Computed values

transition-state theory on optB88-vdW//r²SCAN+rVV10 gives the reaction Si(OH)(OtBu)3 → Si(OtBu)3* + OH* (Si(OH)(OtBu)3 = tris(tert-butoxy)(hydroxy)silane) at a full inhibitor layer of (dimethylamino)trimethylsilane (bound by SiMe3(NMe2) → SiC5H14N* + ½ H2; 2.0 per nm²) on W(110) (clean surface) (1.48 nm² periodic slab, gas held at 10 Pa) (remark: not checked against measurements; an unconfirmed saddle; its electronic state is in doubt; with estimated vibrations) a Arrhenius activation energy of the reaction from the adsorbed state (250 °C) of 3.06 eV, a log10 of the rate constant of the reaction from the adsorbed state in s⁻¹ (250 °C) of -18.0 and a log10 of the reaction probability per collision (250 °C) of -27.9.
rev-vdW-DF2//r²SCAN+rVV10 gives dichlorobis(cyclopentadienyl)hafnium adsorbed on bare TaN(100), cubic phase, distorted (A = 1.54 nm² per cell) (remark: not checked against measurements; a structure isn't fully relaxed; its electronic state is in doubt; the ideal slab's distortion is peculiar to this cell) a molecular adsorption energy (negative if bound) of -2.21 eV.
transition-state theory on rev-vdW-DF2//r²SCAN+rVV10 predicts that the reaction Ru(tmm)(CO)3 → Ru(tmm)(CO)2* + CO* (Ru(tmm)(CO)3 = tricarbonyl(trimethylenemethane)ruthenium) at a full inhibitor layer of butylphosphonic acid (bound by BuPO3H2 → PC4H10O3* + ½ H2; 4.8 per nm²), less one molecule per cell, on bare Pt(111) (1.67 nm² cell, gas at 10 Pa) (remark: not checked against measurements; from a constrained structure, not a true saddle; the reference layer relaxed to a lower form; the top may be a constrained point on the way into the layer; with estimated vibrations) has a log10 of the rate constant of the reaction from the adsorbed state in s⁻¹ (250 °C) of -8.7.
transition-state theory on r²SCAN+rVV10 predicts that the reaction [C6H5N]H* + Hf(NMe2)4 → [C6H5N]Hf(NMe2)3* + HNMe2 (Hf(NMe2)4 = tetrakis(dimethylamido)hafnium) at a full inhibitor layer of aniline (bound by aniline → C6H6N* + ½ H2; 3.9 per nm²), less one molecule per cell, on bare Cu(100) (1.01 nm² cell, gas at 10 Pa) (remark: not checked against measurements; with estimated vibrations) has a log10 of the prefactor of the reaction from the adsorbed state in s⁻¹ (250 °C) of 9.9 and a log10 of the rate constant of the reaction from the adsorbed state in s⁻¹ (250 °C) of -2.7.
transition-state theory on r²SCAN+rVV10 predicts that the reaction [C9H15N2]* + Ru(tmm)(CO)3 → [C9H15N2]Ru(tmm)(CO)2* + CO (Ru(tmm)(CO)3 = tricarbonyl(trimethylenemethane)ruthenium) at a full inhibitor layer of 1,3-diisopropylimidazol-2-ylidene (bound by IiPr → C9H15N2* + ½ H2; 1.7 per nm²) on TiN(100) (clean surface) (1.78 nm² periodic slab, gas held at 10 Pa) (remark: not checked against measurements; from a constrained structure, not a true saddle; its electronic state is in doubt; the final products' energy is unknown; with estimated vibrations) has a log10 of the net rate per site in s⁻¹, ignoring competing reactions (150 °C) of -48.8, a log10 of the net rate per site in s⁻¹, ignoring competing reactions (250 °C) of -39.9 and a log10 of the net rate per site in s⁻¹, ignoring competing reactions (350 °C) of -33.9.
transition-state theory on r²SCAN+rVV10 gives the reaction Ru(C6H6)* + H2 → RuH(C6H6·H)* on hydroxylated monoclinic ZrO2(-111), with 4.5 bridging OH per nm², carrying the product of Ru(C6H6)(chd) → Ru(C6H6)* + chd (1.33 nm² periodic slab, gas held at 10 Pa) (remark: not checked against measurements; a lower path may exist; with estimated vibrations) a Arrhenius activation energy of the reaction from the adsorbed state (250 °C) of 0.41 eV, a log10 of the prefactor of the reaction from the adsorbed state in s⁻¹ (250 °C) of 11.9, a log10 of the rate constant of the reaction from the adsorbed state in s⁻¹ (250 °C) of 7.9 and a log10 of the forward rate per site in s⁻¹, ignoring the reverse reaction (250 °C) of -0.1.
ωB97M-V//r²SCAN+rVV10 predicts that an inhibitor layer of (dimethylamino)dimethyl(3,3,3-trifluoropropyl)silane (bound by SiMe2(C2H4CF3)(NMe2) + H* → SiC5H10F3* + C2H7N) on amorphous HfO2 with 6.7 OH per 100 Å² of surface (A = 1.19 nm² per cell) (remark: r2SCAN+rVV10 missed its lab check on layers' densities and losses; one patch of a glass that a learned potential made) has a saturation coverage (until sites run out or further molecules gain over 0.5 eV less than the first) of 1.7 molecules per nm².
r²SCAN+rVV10 predicts that the reaction Mo(NMe2)4 → C8H23MoN4* + H* (by C-H scission; Mo(NMe2)4 = tetrakis(dimethylamido)molybdenum) on amorphous RuO2 film on Ru(0001) bearing 3.8 OH/nm² (model of the native oxide on Ru) (A = 1.57 nm² per cell) (remark: not checked against measurements; a structure isn't fully relaxed; one patch of a glass that a learned potential made) has a reaction energy (from the separated reactants to the adsorbed products, with the surface annealed) of -3.46 eV.
transition-state theory on r²SCAN+rVV10 predicts that HfCl4 adsorbed on a full inhibitor layer of phenylphosphonic acid (bound by PhPO3H2 + OH* → PC6H6O3* + H2O; 3.4 per nm²), less one molecule per cell, on amorphous SiO2 with 4.1 OH per nm² (1.45 nm² cell) (remark: not checked against measurements; one patch of a glass that a learned potential made; the slab has a lower form; with estimated vibrations) has a Arrhenius activation energy of molecular desorption (250 °C) of 1.87 eV, a log10 of the prefactor of molecular desorption in s⁻¹ (250 °C) of 18.0, a log10 of the rate constant of molecular desorption in s⁻¹ (150 °C) of -4.3, a log10 of the rate constant of molecular desorption in s⁻¹ (250 °C) of -0.1 and a log10 of the rate constant of molecular desorption in s⁻¹ (350 °C) of 2.8.
optB88-vdW//r²SCAN+rVV10 predicts that H2 adsorbed on amorphous MoO3 with 4.1 OH per nm² (a model of molybdenum's native oxide), carrying the product of MoOCl4 → MoOCl3* + Cl* (1.46 nm² cell) (remark: not checked against measurements; one patch of a glass that a learned potential made; the precursor's own reaction is doubtful) has a molecular adsorption energy (negative if bound) of -0.03 eV.
r²SCAN+rVV10 gives the reaction [C2H5S]* + Hf(NMe2)4 → NMe2* + [C2H5S]Hf(NMe2)3 (Hf(NMe2)4 = tetrakis(dimethylamido)hafnium) at a full inhibitor layer of diethyl disulfide (bound by Et2S2 → 2 C2H5S*; 2.5 per nm²) on Ru(0001) (clean surface) (A = 1.57 nm² per cell) (remark: not checked against measurements; from a constrained structure, not a true saddle) a transition-state energy (relative to the separated reactants) of 1.09 eV and an activation barrier (from the adsorbed state) of 1.78 eV.
transition-state theory on optB88-vdW//r²SCAN+rVV10 gives the reaction [C2H5O]* + Ru(tmm)(CO)3 → [C2H5O]Ru(tmm)(CO)2* + CO (Ru(tmm)(CO)3 = tricarbonyl(trimethylenemethane)ruthenium) at a full inhibitor layer of ethanol (bound by EtOH + OH* → C2H5O* + H2O; 5.7 per nm²) on wurtzite-type CoO(0001) surface with a bridging OH coverage of 5.7 nm⁻² (model of the native oxide of Co) (1.40 nm² periodic slab, gas held at 10 Pa) (remark: not checked against measurements; from a constrained structure, not a true saddle; this method nearly closes the oxide's gap; with estimated vibrations) a Arrhenius activation energy of the reaction from the adsorbed state (250 °C) of 4.47 eV, a log10 of the rate constant of the reaction from the adsorbed state in s⁻¹ (250 °C) of -30.0 and a log10 of the reaction probability per collision (250 °C) of -43.9.